Simulation summary

acetylacetone (enol) adsorbed on α-cristobalite SiO2(101) with 2.4 OSiMe3 and 2.4 OH per nm², coverage 0.61 per nm², reacted: C6H11O2 (with CH3 from the surface, on Si), 1 O-H bond opened and 1 O-H bond formed | ωB97M-V//r2SCAN+rVV10 (remark: not checked against measurements; one of several forms of this termination; other products may be lower) | reactive adsorption energy relative to the gas-phase molecule (negative = exothermic) -1.69 eV
NF3 adsorbed on fluorinated monoclinic HfO2(001), with 7.6 bridging F per nm², coverage 0.95 per nm², reacted: split into NO (with O from the surface, unbound) and 3 × F (on Hf), 3 F-N bonds opened | r2SCAN+rVV10 (remark: not checked against measurements; one of several forms of this termination; the surface is metastable, as it has a lower form; other products may be lower) | reactive adsorption energy relative to the gas-phase molecule (negative = exothermic) -4.93 eV
HBr on AlN(0001) where each top Al atom carries either NH₂ (three in four) or NH₃ (one in four), coverage 1.00 per nm², reacted: split into Br (unbound) and H (on N), 1 Br-H bond opened | r2SCAN+rVV10 (remark: not checked against measurements; the slab has an unscreened polarization field; other products may be lower) | reactive adsorption energy relative to the gas-phase molecule (negative = exothermic) -1.38 eV
H₂Se adsorbed on clean Ge(100)-(2×2), primitive cell, buckled dimers, coverage 0.78 per nm², reacted: split into SeH (on Ge) and H (on Ge), 1 Se-H bond opened | ωB97M-V//r2SCAN+rVV10 (remark: the same calculation in r2SCAN+rVV10 missed its lab check; other products may be lower) | reactive adsorption energy relative to the gas-phase molecule (negative = exothermic) -1.75 eV
clean beta-phase Ga₂O₃(010) substrate after Si₂Cl₆ adsorption, coverage 0.73 per nm², reacted: split into Si2Cl4 (on O) and 2 × Cl (on Ga), 2 Si-Cl bonds opened | rev-vdW-DF2//r2SCAN+rVV10 (remark: not checked against measurements; the surface is metastable, as it has a lower form; other products may be lower) | reactive adsorption energy relative to the gas-phase molecule (negative = exothermic) -4.75 eV
HCHO on unpassivated, bare Ir(111), coverage 0.98 per nm², reacted: split into CHO (on Ir) and H (on Ir), 1 C-H bond opened | rev-vdW-DF2 (remark: the same calculation in r2SCAN+rVV10 missed its lab check; other products may be lower) | reactive adsorption energy relative to the gas-phase molecule (negative = exothermic) -1.48 eV
SiMe3(NMe2) adsorbed on bare β-Si3N4(0001), coverage 0.67 per nm², reacted: split into SiC4H11N (on N and Si), H (on N) and CH3 (on Si), 1 Si-C and 1 C-H bonds opened | HSE06-D3//r2SCAN+rVV10 (remark: not checked against measurements; the surface is metastable, as it has a lower form; other products may be lower) | reactive adsorption energy relative to the gas-phase molecule (negative = exothermic) -5.80 eV
H₂O₂ on a Si(100)-(2×1) slab whose dimer atoms each carry one F, coverage 0.85 per nm², reacted: split into 2 × OH (on Si), 1 O-O bond opened | r2SCAN+rVV10 (remark: not checked against measurements; other products may be lower) | reactive adsorption energy relative to the gas-phase molecule (negative = exothermic) -6.05 eV
O₂ on unpassivated, bare Ni(111), coverage 1.20 per nm², reacted: split into 2 × O (on Ni), 1 O-O bond opened | vdW-DF2 (remark: the same calculation in r2SCAN+rVV10 missed its lab check; other products may be lower) | reactive adsorption energy relative to the gas-phase molecule (negative = exothermic) -4.57 eV
trisilylamine adsorbed on bare anatase TiO2(101), coverage 0.86 per nm², reacted: split into Si3NH8 (on O) and H (on O), 1 Si-H bond opened | rev-vdW-DF2//r2SCAN+rVV10 (remark: not checked against measurements; electrons probably enter the slab's conduction band, so it's sensitive to the cell and method; other products may be lower) | reactive adsorption energy relative to the gas-phase molecule (negative = exothermic) -1.31 eV
Sn(NMe2)4 adsorbed on bare RuAl(110), coverage 1.00 per nm², reacted: split into SnC6H18N3 (on Al and Ru) and C2H6N (on Al and Ru), 1 Sn-N bond opened | rev-vdW-DF2 (remark: the same calculation in r2SCAN+rVV10 missed its lab check; other products may be lower) | reactive adsorption energy relative to the gas-phase molecule (negative = exothermic) -3.95 eV
AlHMe2 adsorbed on bare α-Al2O3(0001), coverage 0.73 per nm², reacted: split into AlCH3 (on O), H (on Al) and CH3 (on Al), 1 Al-H and 1 Al-C bonds opened | rev-vdW-DF2//r2SCAN+rVV10 (remark: not checked against measurements; counts from the monomer, though the vapour can be largely dimers) | reactive adsorption energy relative to the gas-phase molecule (negative = exothermic) -4.12 eV
B2H6 adsorbed on hydroxylated hexagonal La2O3(0001), with 10.0 OH per nm², coverage 0.83 per nm², reacted: 1 of its B on 1 O, 1 of its H on 1 La, rearranged, and in the adsorbate 1 B-H bond opened, and in the surface 1 O-H bond opened and 1 O-H bond formed | rev-vdW-DF2//r2SCAN+rVV10 (remark: not checked against measurements; one of several forms of this termination; the surface is metastable, as it has a lower form; other products may be lower) | reactive adsorption energy relative to the gas-phase molecule (negative = exothermic) -1.65 eV
otherwise bare GaN(101̄0) slab with adsorbed ethanethiol, coverage 1.01 per nm², reacted: split into C2H5S (on Ga) and H (on N), 1 S-H bond opened | HSE06-D3//r2SCAN+rVV10 (remark: not checked against measurements; other products may be lower) | reactive adsorption energy relative to the gas-phase molecule (negative = exothermic) -2.99 eV
AlCl₃/C54-TiSi₂(001) adsorption system with a bare substrate, coverage 0.64 per nm², reacted: 3 of its Cl on 1 Ti, its Al on 2 Si and 2 Ti, inserted into a surface bond, and in the surface 2 Si-Si and 2 Si-Ti bonds opened and 1 Si-Ti and 1 Si-Si bonds formed | optB88-vdW (remark: not checked against measurements; the thin slab distorts; counts from the monomer, though the vapour can be largely dimers; the surface is metastable, as it has a lower form; other products may be lower) | reactive adsorption energy relative to the gas-phase molecule (negative = exothermic) -3.11 eV
GeCl4 adsorbed on bare Ru(0001), coverage 0.99 per nm², reacted: split into GeCl (on Ru) and 3 × Cl (on Ru), 3 Ge-Cl bonds opened | vdW-DF2 (remark: the same calculation in r2SCAN+rVV10 missed its lab check) | reactive adsorption energy relative to the gas-phase molecule (negative = exothermic) -4.42 eV